Calculated properties

[LAK] Si7C [Pmm2], -0.8% uniaxial strain along [100]: strain-induced change in total energy = 0.751 meV atom⁻¹, uniaxial stress (tension positive) = -1.664 GPa
[HSE06 hybrid DFT] Hg2GeSiAs4 [I-4, no. 82], +2% [001] uniaxial strain: strain-induced change in total energy = 1.748 meV atom⁻¹, uniaxial stress (tension positive) = 1.178 GPa
[MACE-MPA-0 (machine-learned potential)] Cs2ZnF5 [P4/mmm, no. 123], biaxially strained by -1% in the (001) plane: strain-induced change in total energy = 0.462 meV atom⁻¹, mean in-plane normal stress in the tension-positive convention = -0.287 GPa
[PET-OMat-S (machine-learned potential)] InGaPSb [Pmm2], +1% biaxial strain in the (100) plane: strain-induced change in total energy = 1.615 meV atom⁻¹, mean in-plane normal stress in the tension-positive convention = 0.921 GPa